{"formula": "tetragonal YRuRh2C", "sg": "P4/mmm", "case": "neutral Y monovacancy, 30-atom host supercell", "xc": "r2SCAN", "mean outward displacement of first-shell atoms from the defect site [Å]": -0.027, "maximum host-atom displacement [Å]": 0.058}